Computed values

* ordered Hf₀.₂₅Zr₀.₇₅Se₂ [Pmmm, #47]: DFT-PBEsol (remark: doubtful) density of states within about 0.4 eV of the Fermi level 0.407 states/eV per atom
* Co2 Ni4 Pd1 Pt1 [Pmmm, #47]: DFT (r2SCAN) net magnetic moment 0.97 μB/atom
* L12 MnNi₃: SevenNet-0 (machine-learned potential) shear modulus (Hill average) 59.24 GPa, Young's modulus (Hill average) 160.2 GPa, elastic constant C11 240.2 GPa, elastic constant C12 151.3 GPa, elastic constant C44 71.80 GPa
* Ge1 N4 Si1 Zn2 [Pc, #7], +3% biaxial strain parallel to (010), zero out-of-plane strain: DFT-PBEsol (remark: doubtful) hole mass (harmonic mean over directions) 0.636 m_e, energy relative to the unstrained cell 26.29 meV/atom